Calculations on MoY2N3 [Pnma] with r2SCAN yield a mass density of 6.81 g/cm^3, a formation energy ΔE_cp relative to the most competing phases of 101 meV per atom, an E_coh of 6.13 eV atom⁻¹ and a DOS(E_F) of 0.13 per eV per atom. With r2SCAN, we obtain for Zn3TiO5 [Pmn21] a mass density of 5.37 g/cm^3, a formation energy ΔE_cp relative to the most competing phases of 40 meV per atom and an E_coh of 4.76 eV atom⁻¹. With r2SCAN+rVV10, we obtain for Cu3AlP2 [Pmm2] a mass density of 5.04 g/cm^3, a formation energy ΔE_cp relative to the most competing phases of 20 meV per atom, an E_coh of 4.15 eV atom⁻¹ and a DOS(E_F) of 0.25 per eV per atom. Calculations on α-NbO2 (treated as non-magnetic) with r2SCAN+rVV10 yield a mass density of 5.92 g/cm^3 and an E_coh of 6.99 eV atom⁻¹. Measurements on NbO2 (I41/a) find a density of 5.9 g/cm³ (X-ray). Measurements on NbO2 (tetragonal, I41/a) find a cohesive energy of 6.9272 eV per atom (0 K). Calculations on TaMg3O5 [C2/m] with r2SCAN yield a mass density of 5.70 g/cm^3, a formation energy ΔE_cp relative to the most competing phases of 200 meV per atom and an E_coh of 5.82 eV atom⁻¹. Calculations on SrFeSiO4 [Pnma] with r2SCAN+U yield a mass density of 4.13 g/cm^3. Calculations on YGePo [P21/m] (no spin) with r2SCAN yield a mass density of 7.57 g/cm^3, an E_coh of 4.21 eV atom⁻¹ and a DOS(E_F) of 0.561 per eV per atom. Calculations on Pd2IrMn2Y [Pmmm] with r2SCAN yield a mass density of 10.34 g/cm^3, a formation energy ΔE_cp relative to the most competing phases of 82 meV per atom, an E_coh of 4.92 eV atom⁻¹ and a DOS(E_F) of 0.44 per eV per atom. Calculations on BiLiO2 [P4mm] with r2SCAN+rVV10 yield a mass density of 7.34 g/cm^3, a formation energy ΔE_cp relative to the most competing phases of 83 meV per atom and an E_coh of 4.00 eV atom⁻¹. Calculations on Mn7C [I4/mmm] with r2SCAN yield a mass density of 6.25 g/cm^3, a formation energy ΔE_cp relative to the most competing phases of 58 meV per atom, an E_coh of 3.77 eV atom⁻¹ and a DOS(E_F) of 0.45 per eV per atom. With r2SCAN+U, we obtain for Fe2MnO4 [Pm] a mass density of 4.94 g/cm^3 and a formation energy ΔE_cp relative to the most competing phases of 14 meV per atom. As measured, Fe2MnO4 (spinel, Fd-3m) has a density of 5 g/cm³ (X-ray density). With r2SCAN, we obtain for SnSc2B2 [P-6m2] (treated as non-magnetic) a mass density of 5.10 g/cm^3, an E_coh of 5.49 eV atom⁻¹ and a DOS(E_F) of 0.607 per eV per atom.